Computed values

ordered In$_{0.5}$Ga$_{0.5}$Te$_{0.5}$Se$_{0.5}$ in P2/m was studied in TPSS, where its density of states N(E) averaged over approximately E$_F$ ± 0.4 eV equals 0.383 states/eV per atom.
Within PBEsol, Al$_2$Ni in P$\bar{3}$m1 is found to have a density of states N(E) averaged over approximately E$_F$ ± 0.4 eV of 0.440 states/eV per atom.
Within r²SCAN, a neutral P vacancy in CaCuP in P63/mmc (24-atom cell) is found to have a density of states N(E) averaged over approximately E$_F$ ± 0.4 eV of 0.297 states/eV per atom.
Within PBEsol, Bi substituting for V in rutile VO2 in P42/mnm (25% Bi) is found to have a density of states N(E) averaged over approximately E$_F$ ± 0.4 eV of 0.431 states/eV per atom, a near-E$_F$ spin polarization of 76.66 %, a total spin magnetic moment of the cell of 2.007 μB and a largest atomic spin magnetic moment of 0.833 μB.
A neutral copper monovacancy in Cu$_2$NI in I$\bar{4}$m2 (36-site supercell) was studied in LDA, where its density of states N(E) averaged over approximately E$_F$ ± 0.4 eV equals 0.623 states/eV per atom.
A neutral Cu vacancy in fluorite-type Al2Cu in Fm-3m (48-atom cell) was studied in PBE, where its density of states N(E) averaged over approximately E$_F$ ± 0.4 eV equals 0.313 states/eV per atom.
A chlorine dopant on a sulfur site (site 3 of 3) in a sheet of TaHf$_3$S$_3$Se$_5$ (16.7% Cl doping) was studied in LDA, where its density of states N(E) averaged over approximately E$_F$ ± 0.4 eV equals 0.311 states/eV per atom.
An antimony dopant on a germanium site in WGeSi in I4mm (20% Sb doping) was studied in PBEsol, where its density of states N(E) averaged over approximately E$_F$ ± 0.4 eV equals 0.222 states/eV per atom.
NiAs-type chromium monotelluride was studied in PBEsol, where its density of states N(E) averaged over approximately E$_F$ ± 0.4 eV equals 0.685 states/eV per atom, its near-E$_F$ spin polarization equals 32.31 % and its largest atomic spin magnetic moment equals 3.189 μB. In experiments on it, the ordered moment is 2.45 μB (NiAs type, for Cr).
Ga4C in R-3m was studied in PBE, where its density of states N(E) averaged over approximately E$_F$ ± 0.4 eV equals 0.296 states/eV per atom.
A nitrogen dopant on a carbon site in diniobium carbide in P$\bar{3}$m1 (-1% equibiaxial strain parallel to (0001), N doping level 11.1%) was studied in r²SCAN, where its density of states N(E) averaged over approximately E$_F$ ± 0.4 eV equals 0.375 states/eV per atom.
Within r²SCAN, siderite (iron carbonate) is found to have a density of states N(E) averaged over approximately E$_F$ ± 0.4 eV of 0.517 states/eV per atom, a near-E$_F$ spin polarization of -100 % and a largest atomic spin magnetic moment of 3.677 μB. As measured, it has an ordered moment of 5 μB (calcite type, for Fe, neutron diffraction).
Within SCAN, Ga$_2$NP in P3m1 (biaxially strained by -4.5% in the (0001) plane) is found to have a density of states N(E) averaged over approximately E$_F$ ± 0.4 eV of 0.077 states/eV per atom.
Sn$_3$La$_4$ in I$\bar{4}$3d was studied in SCAN, where its density of states N(E) averaged over approximately E$_F$ ± 0.4 eV equals 0.557 states/eV per atom.
VTaN$_2$ in P$\bar{6}$ was studied in r²SCAN, where its density of states N(E) averaged over approximately E$_F$ ± 0.4 eV equals 0.203 states/eV per atom.
A neutral vanadium-on-iridium antisite defect in A15 IrV$_3$ (32-site supercell) was studied in LDA, where its density of states N(E) averaged over approximately E$_F$ ± 0.4 eV equals 0.833 states/eV per atom.
A phosphorus dopant on a nitrogen site (site 2 of 4) in MoTaN$_2$ in P3m1 (substitution level 1/16) was studied in PBE, where its density of states N(E) averaged over approximately E$_F$ ± 0.4 eV equals 0.322 states/eV per atom.
Within SCAN, a germanium dopant on an antimony site (next to 1 Al and 3 Ga) in AlGa$_2$PSb$_2$ in P3m1 (substitution level 1/8) is found to have a density of states N(E) averaged over approximately E$_F$ ± 0.4 eV of 0.149 states/eV per atom.
ReTaS$_2$Te$_2$ in Imm2 was studied in PBE, where its density of states N(E) averaged over approximately E$_F$ ± 0.4 eV equals 0.493 states/eV per atom.
A chlorine dopant on a sulfur site (site 1 of 3) in ordered PtS$_{0.75}$Se$_{1.25}$ in P3m1 (substitution level 1/9) was studied in rev-vdW-DF2, where its density of states N(E) averaged over approximately E$_F$ ± 0.4 eV equals 0.314 states/eV per atom.
A platinum dopant on an iron site (8-fold site) in CoRh$_4$Fe$_5$ in P4/m (6.67% Pt doping) was studied in PBE (remark: doubtful: the average over energy may be far from the value at the Fermi level itself, and can even change the other way), where its density of states N(E) averaged over approximately E$_F$ ± 0.4 eV equals 0.941 states/eV per atom and its near-E$_F$ spin polarization equals -47.17 %.
A phosphorus dopant on a carbon site (next to 4 Si) in WSiC$_2$ in P3m1 (biaxially strained by -0.5% in the ordered crystal's own (0001) plane, 1 out of 16) was studied in PBEsol, where its density of states N(E) averaged over approximately E$_F$ ± 0.4 eV equals 0.322 states/eV per atom.
Within PBEsol, a neutral silicon monovacancy (next to 3 Mo, 2 Si and 4 Ti) in MoTiSi$_2$ in Pmn2$_1$ (32-site supercell) is found to have a density of states N(E) averaged over approximately E$_F$ ± 0.4 eV of 0.649 states/eV per atom.
PtZrSi$_2$ in Pmma was studied in PBE, where its density of states N(E) averaged over approximately E$_F$ ± 0.4 eV equals 0.518 states/eV per atom.
PbHg$_3$S$_4$ in Pm$\bar{3}$m was studied in WC, where its density of states N(E) averaged over approximately E$_F$ ± 0.4 eV equals 0.253 states/eV per atom.
W$_3$Ta$_5$ in Im$\bar{3}$m was studied in PBE, where its density of states N(E) averaged over approximately E$_F$ ± 0.4 eV equals 0.906 states/eV per atom.
A vanadium dopant on a molybdenum site (next to 8 Al and 4 Cu) in Al$_5$CuMo$_2$ in P4/mmm (12.5% V doping) was studied in PBEsol, where its density of states N(E) averaged over approximately E$_F$ ± 0.4 eV equals 0.249 states/eV per atom.
V3Bi2 in R-3m was studied in LDA, where its density of states N(E) averaged over approximately E$_F$ ± 0.4 eV equals 0.909 states/eV per atom.
tetratantalum hafnium pentacarbide in Immm was studied in PBE, where its density of states N(E) averaged over approximately E$_F$ ± 0.4 eV equals 0.300 states/eV per atom.
NbSi$_2$C$_3$ in P3m1 was studied in PBE, where its density of states N(E) averaged over approximately E$_F$ ± 0.4 eV equals 0.367 states/eV per atom.
ordered Au$_2$PbP$_{1.5}$Sb$_{0.5}$ in Cm was studied in PBEsol, where its density of states N(E) averaged over approximately E$_F$ ± 0.4 eV equals 0.340 states/eV per atom.
An arsenic dopant on a sulfur site (site 1 of 3) in a sheet of Sn$_2$TaS$_3$Se$_3$ (substitution level 1/9) was studied in PBE, where its density of states N(E) averaged over approximately E$_F$ ± 0.4 eV equals 0.188 states/eV per atom.